pristine NiSi(010) in the Pnma setting with b as the smallest lattice parameter, Mo atom (bonded to 5 Cl, and to 2 Si of the surface) of intact adsorbed MoCl5, surface concentration Γ = 0.89 nm⁻²; r2SCAN+rVV10 (remark: the thin slab distorts; the surface is metastable, as it has a lower form; partly dissociated, with a bond stretched by over 18%; at best metastable, as a reacted form is lower); shortest Mo–Cl bond length: 2.30 angstrom; longest Mo–Cl bond: 2.66 angstrom; d_min(Mo_ads–Si_surf): 2.54 angstrom; longest Mo–Si(surf) bond length: 2.90 angstrom; height h above the top non-H atom of the adsorbate-free slab: 1.9 angstrom